Simulation summary

crystal, space group, system, method, remark, result
BeMg2O3, #44, -, DFT (PBEsol), -, average volume per atom 10.1 Å^3/atom
D022 NbPd3, I4/mmm, -0.5% biaxial strain in the (110) plane, HSE06 hybrid DFT, without LO-TO splitting, top zone-centre optical mode 220 cm-1
ZrGeO4, Cmmm, "-2.25% uniaxial strain along [100], other dimensions held", DD-r2SCANH, -, calculated electronic band gap 3.97 eV
Mg2BeCdS4, #160, -, DFT (PBEsol), -, hole effective mass (harmonic mean over directions) 0.721 m_e; polycrystalline shear modulus in the Voigt-Reuss-Hill approximation 19.41 GPa; Young's modulus (Voigt–Reuss–Hill average) 52.85 GPa; elastic stiffness c11 88.80 GPa; elastic stiffness c12 47.70 GPa